DFT results

RPBE + defect scattering theory gives an In(Mo) center in cubic Mo (space group #229) a residual resistivity in the dilute limit of 6.19 μΩ cm per at.%. rev-vdW-DF2 predicts that an adlayer of CoCp on Si-terminated CoSi2(111) (periodic surface cell of 1.49 square nanometres) (remark: not checked against measurements) has a mean formation energy per adsorbate (0.7 per nm², against Co(s), CH4(g) and H2(g)) of 4.04 eV, a mean formation energy per adsorbate (1.3 per nm², against Co(s), CH4(g) and H2(g)) of 4.12 eV, a mean formation energy per adsorbate (2.0 per nm², against Co(s), CH4(g) and H2(g)) of 4.20 eV, a mean formation energy per adsorbate (2.7 per nm², against Co(s), CH4(g) and H2(g)) of 4.29 eV, a mean formation energy per adsorbate (3.4 per nm², against Co(s), CH4(g) and H2(g)) of 4.89 eV and a mean formation energy per adsorbate (4.0 per nm², against Co(s), CH4(g) and H2(g)) of 5.25 eV.